compound; symmetry; case; method; remark; result
initially bare Ir(100), after adsorbing 13.6 F per nm²; -; removal of one surface atom as IrF4(g), 1.18 nm² cell; RPBE//r2SCAN+rVV10; "not checked against measurements; an upper bound"; lowest removal energy found among the sites, with any ligands supplied by the surface 1.46 eV
trinickel silicide; Pm-3m; Ag solute, rich limits from the elemental reference phases or the onset of spontaneous vacancy formation, neglecting secondary compound phases; PBEsol on r2SCAN geometries; not checked against measurements; "activation energy for interstitial diffusion at equilibrium under Ni-rich conditions, referenced to the most stable site 5.25 eV; activation energy for interstitial diffusion at equilibrium under Si-rich conditions, referenced to the most stable site 5.64 eV"
aluminium nitride; -; S_N defect, charge 0, spin 1/2, about Cs symmetry, nucleus: N with 4 Al at 1.88 to 1.89 Å, 1.89 Å from the atom with the most spin; hybrid DFT (HSE06); -; "smallest-magnitude principal value of the ¹⁴N hyperfine tensor 23.7 MHz; intermediate-magnitude principal value of the ¹⁴N hyperfine tensor 23.9 MHz; largest-magnitude principal value of the ¹⁴N hyperfine tensor 27.5 MHz; core spin-polarisation contribution to the ¹⁴N Fermi contact term -0.57 MHz"
a-In–Ga–Zn–O with cation ratio In:Ga:Zn = 5:1:3; -; "O atom (bonded to 2 In and 2 Zn; to 2 In and 1 Zn without the defect; 3.11 Å from the defect) at an O vacancy holding one H (charge +1; as H on metal; the missing O was bonded to 2 In and 2 Zn; nearest metals In at 1.9 Å, Zn at 2.0 Å, Zn at 2.4 Å, In at 2.6 Å and Ga at 3.5 Å)"; DFT (r2SCAN); "such values missed their lab check; a learned potential made the glass; the sign means little, as η is near 1"; "¹⁷O QCC (C_Q) -2.64 MHz; asymmetry parameter η of the electric field gradient tensor 0.93"
gas-phase dissociative ionization e⁻ + Ti(OMe)3(SMe) → Ti(OMe)3 + SMe⁺ (rearranged) + 2 e⁻; -; -; r2SCAN-D4//ωB97X-D3(BJ); not checked against measurements; thermodynamic threshold energy at 0 K 11.04 eV
gaseous AlCl3(PMe3); -; name: trichloro(trimethylphosphine)aluminium; G0W0@ωB97X-D3(BJ)//ωB97X-D3(BJ); not checked against measurements; "ionization energy of occupied level 14, counted from the highest, degenerate levels grouped 23.7 eV; ionization energy of occupied level 15, counted from the highest, degenerate levels grouped 24.2 eV; ionization energy of occupied level 16, counted from the highest, degenerate levels grouped 25.6 eV"
regular-density glassy SiO2 (structure created by bond switching); -; reaction Si-O + HBr → Si-Br + H-O of one molecule with one Si-O bond, minimum from a search over such bonds; r2SCAN+rVV10; "this method missed its lab check on reaction energies; the glass is a bond-switching model"; ΔEr with respect to the isolated gas molecule and the empty glass host (exothermic if < 0) -0.12 eV
CH4 adsorbed on Si-terminated tetragonal MoSi2(112) precovered with 6.5 CH3 per nm²; -; 1.24 nm² cell; RPBE//rev-vdW-DF2; "the same calculation in rev-vdW-DF2 missed its lab check on clean surfaces; the surface itself rearranges; the layer has a lower arrangement that the search missed; may include a further rebuilding of the surface"; "chemisorption or physisorption energy (negative if bound) 0.14 eV; adsorption energy difference from the bare surface (positive if weaker) 0.07 eV"
a-In–Ga–Zn–O with cation ratio In:Ga:Zn = 1:3:6; -; "Zn atom (bonded to 5 O; 3.74 Å from the defect) at an O vacancy (charge 0; the missing O was bonded to 1 Ga and 2 Zn; nearest metals Zn at 1.3 Å, Ga at 1.6 Å, Ga at 2.8 Å, Zn at 2.9 Å and Zn at 3.4 Å)"; LAK on r2SCAN geometries; "such values missed their lab check; a learned potential made the glass"; ⁶⁷Zn quadrupole coupling constant (C_Q) 22.2 MHz
amorphous oxide of In and Zn in the atomic ratio 1:2; -; "Zn atom (bonded to 4 O; to 5 O without the defect; 3.27 Å from the defect) at interstitial H (charge -1; as H on metal; nearest metals Zn at 1.6 Å, In at 2.2 Å, Zn at 2.4 Å, In at 3.1 Å and Zn at 3.1 Å)"; HSE06 on r2SCAN geometries; "such values missed their lab check; a learned potential made the glass; usually not the lowest form at this charge"; ⁶⁷Zn quadrupole coupling constant (C_Q) 34.5 MHz
o-hafnium(IV) oxide; Pca2_1; C_O-Si_Hf pair, charge +1, spin 1/2, on the O site with 4 Hf at a mean 2.18 Å, about C1 symmetry, nucleus: O with 1 C at 1.43 Å and 3 Hf at 2.13 to 2.36 Å, 1.43 Å from the atom with the most spin; hybrid DFT (HSE06); the electron may be partly the host's own; p-projected spin magnetization within the atom's PAW sphere 0.058 electrons
the aqueous reaction H3PO4 + Si(OH)3(OGa(OH)2(H2O)) → P(O)(OH)2(OGa(OH)2(H2O)) + Si(OH)4; -; undissociated molecules at 1 mol/L in pure water, no explicit solvent; ωB97M-V/SMD//B3LYP-D4; checked against only a few measurements; "free-energy change ΔG from reactants to products at 25 °C -25.1 kJ/mol; electronic reaction energy -24.5 kJ/mol"
c-boron nitride; -; Mg_B defect, spin-polarized, total moment 2 μB at charge state +1 and 1 μB at charge state 0; HISS; such values missed their lab check; "effective vibrational energy ħΩ of the charge +1 state along the +1/0 configuration coordinate 88 meV; Franck–Condon relaxation energy in charge state 0 after a vertical transition from charge state +1 0.61 eV; Huang–Rhys factor for lattice relaxation after the charge-state change +1 → 0, evaluated in charge state 0 5.5; effective vibrational energy ħΩ of the charge 0 state along the +1/0 configuration coordinate 100 meV"
GaN:B (P6₃mc) with [B] = 6.1×10²⁰ cm⁻³ (1.39% of Ga sites); -; periodic charge-neutral doping, pristine r2SCAN lattice constants, SOC not included; LAK on r2SCAN geometries; not checked against measurements; "VBM energy of the doped crystal relative to the pristine VBM, after alignment at the host cores 0.010 eV; fraction of spectral weight preserved at the valence band edge 98 %; boron character of the valence band edge 0.1 %; ΔEC on doping (host-core aligned) -0.019 eV; remaining spectral weight at the bottom of the conduction band 99 %; boron character of the conduction band edge 0.4 %"
Si2H6* → SiH3SiH2* + H* reaction on dmap-precovered (1.9 dmap/nm²) NiSi(111) with Ni/Si termination; -; 1.54 nm² cell, dmap: 1-dimethylamino-2-propoxide; r2SCAN+rVV10//rev-vdW-DF2; "the same calculation in rev-vdW-DF2 missed its lab check on clean surfaces' barriers; an adsorbed state may be short-lived; the layer has a lower arrangement that the search missed; the surface itself rearranges"; activation energy from the adsorbed reactant 0.03 eV
distorted cubic TaN(100) without adsorbates; -; "surface Ta atom (bonded to 5 N and H, and to C of the adsorbate; 0.7 Å below the adsorbate-free surface's top heavy atom; one of 2 alike) beside intact adsorbed GaMe3, at a coverage of 0.65/nm²"; PBEsol ΔSCF on r2SCAN+rVV10 geometries; "its lab check passed, but had no case like this; the thin slab distorts; the surface is metastable, as it has a lower form; the slab is probably too thin, so it may be 0.4 eV off; its calibration, in a metal, may not carry over"; EB(Ta 4f7/2) (EF = 0, calibrated to one experimental line) 23.80 eV